DFT results

BaHOBr (P63mc), on the lattice of SrHOBr by HSEsol+SOC (remark: without LO-TO splitting) → highest zone-center phonon 3792 cm⁻¹
AlCu4Zn (No. 12), +0.75% biaxial strain in the (100) plane by r2SCAN meta-GGA (remark: doubtful: it relaxed to a cell whose proportions differ from the given one's by over 8%; without LO-TO splitting) → highest zone-center phonon 301 cm⁻¹